PET-OMAD-S (machine-learned potential) predicts that intermetallic Ta3W2Ru [P4/mmm, #123] has a bulk modulus of 242 GPa. HSE06 gives the Y_Na^{0} defect in CoNaO6WY [P21, #4] (40-site supercell) a net spin moment of the cell of 10 μB and a largest spin moment on one atom of 2.652 μB. HSE06 gives intermetallic Mg2Ag3In [Cmmm, #65] a formation energy of -0.2 eV/atom. rVV10 predicts that a sheet of Sn2PtS5Se [Cm] (2 layers) has a computed smallest direct gap of 1.210 eV. r2SCAN+rVV10+SOC gives the Pb_Bi defect in intermetallic BaPd4Bi2 [P42/mnm, #136] (1-in-8 replacement) (remark: doubtful: it includes the strain energy of another functional's geometry) a substitution energy of 0.1 eV. PBEsol gives GePbS4SeSn4Te [Cm, #8] a mean electron effective mass of 0.35 m_e. PBEsol predicts that TaIr [P4/mmm] has a computed band gap of 0.0 eV. HSEsol predicts that a wurtzite MgS(11-20) slab [P63mc, #186] (10.1 Å thick) has a computed band gap of 4.4 eV. HSE06 predicts that the (100) surface of SrScAgTe3 [P21/m] (16.2 Å film) has a mean distance to the nearest neighbour of 2.883 Å, a distance between the film's outermost nuclei of 15.82 Å and a shortest distance between two atoms of 2.688 Å. HSE06 gives an Al3GaN2P2(11-20) slab [P3m1, #156] (5.2 Å thick) (remark: doubtful: it includes the strain energy of another functional's geometry) a surface energy of 0.8 J/m2. r2SCAN+SOC predicts that the Va_Al^{0} defect (next to 8 Al and 4 V) in intermetallic NbVAl6 [P4/mmm, #123] (32-atom cell, μi = μi(pure element)) has a formation energy of 2.4 eV. r2SCAN gives a thin (010)-oriented layer of hafnium tantalum carbide Hf5TaC6 (thickness ≈ 15 Å, indexed as {110} in the underlying cubic cell) a work function of 3.3 eV.